Computed values

| Formula | Symmetry | System | Theory | Surface formation energy [J/m^2] |
|---|---|---|---|---|
| As6 Co4 Rb3 W2(001) surface | I4/mmm, No. 139 | - | DFT-r2SCAN | 0.38 |
| Au1 Ba1 Ge1(10-12) surface | P6<sub>3</sub>/mmc, No. 194 | - | DFT-PBE | 0.51 |
| Hf1 Lu2(001) surface | C2/m, No. 12 | - | DFT-r2SCAN | 1.35 |
| N1 O1 Pa1(201) surface | P4/nmm, No. 129 | - | DFT-r2SCAN | 1.34 |
| AcIn3 | Pm-3m | (211) surface | r2SCAN+rVV10 | 0.62 |
| Ag5 Au3 O12 Sn4(11-21) surface | P-62m, No. 189 | - | DFT-r2SCAN | 0.99 |
| Ac3 Al1 Ba1 Te3(310) surface | Pm-3m, No. 221 | - | r2SCAN+rVV10 | 0.72 |
| Sb1 V1 Zr1(111) surface | P4/nmm, No. 129 | - | r2SCAN+rVV10 | 1.52 |